Within DFT-r2SCAN, MnGa4 [Im-3m] is found to have an energy of formation of -0.14 eV/atom.
Within r²SCAN+rVV10, BaSn<sub>3</sub>S<sub>4</sub> [P2<sub>1</sub>/m, No. 11] is found to have an energy of formation of -0.97 eV/atom.
Ruddlesden–Popper Ba<sub>3</sub>Sn<sub>2</sub>O<sub>7</sub> was studied in DFT-r2SCAN, where its energy of formation equals -2.55 eV/atom.
Within DFT-r2SCAN, Fe3Al2Si [P-3m1] is found to have an energy of formation of -0.20 eV/atom.
cubic perovskite MgSnO<sub>3</sub> was studied in DFT-r2SCAN, where its energy of formation equals -1.66 eV/atom.
In experiments on K3Sb (P63/mmc), the formation enthalpy is -188 kJ/mol (hexagonal DO18, 298 K). Within DFT-r2SCAN, hexagonal K<sub>3</sub>Sb is found to have an energy of formation of -0.56 eV/atom.
Within r²SCAN+U, FeSbO<sub>3</sub> [Pnma, No. 62] is found to have an energy of formation of -1.42 eV/atom.
MgFeGaO4 [P4122] was studied in r²SCAN+U, where its energy of formation equals -2.29 eV/atom.
Within r²SCAN+rVV10, C<sub>4</sub>N<sub>4</sub>S<sub>3</sub> [P2<sub>1</sub>/m, No. 11] is found to have an energy of formation of 0.29 eV/atom.
Ba1 H6 Pt1 [R-3m, rhombohedral] was studied in DFT-r2SCAN, where its energy of formation equals -0.55 eV/atom.
MgNi<sub>2</sub>O<sub>3</sub> [Immm, No. 71] was studied in DFT-r2SCAN, where its energy of formation equals -1.78 eV/atom.
Within DFT-r2SCAN, Ta2GaN [P63/mmc] is found to have an energy of formation of -0.71 eV/atom.
Within DFT-r2SCAN, SrZrN<sub>2</sub> [R-3m, No. 166] is found to have an energy of formation of -1.56 eV/atom.
HfTi5N4 [C2/m] was studied in DFT-r2SCAN, where its energy of formation equals -1.60 eV/atom.
Li<sub>5</sub>ScCl<sub>8</sub> [Cmmm, No. 65] was studied in DFT-r2SCAN, where its energy of formation equals -2.17 eV/atom.
Within r²SCAN+rVV10, SrCa(CO<sub>3</sub>)<sub>2</sub> [Pmc2<sub>1</sub>, No. 26] is found to have an energy of formation of -2.49 eV/atom.